Compound, Space group, Functional, Heat of formation [eV atom⁻¹]
rhombohedral EuTi16Ge15O48, R3, r2SCAN+U+rVV10, -2.5
triclinic Mg2WMo5S8, P1, r2SCAN+rVV10, -1.0
monoclinic Ga3Sb17, Cm, r2SCAN+rVV10, 0.0
tetragonal LiMgBN2, I-4m2, r²SCAN, -1.1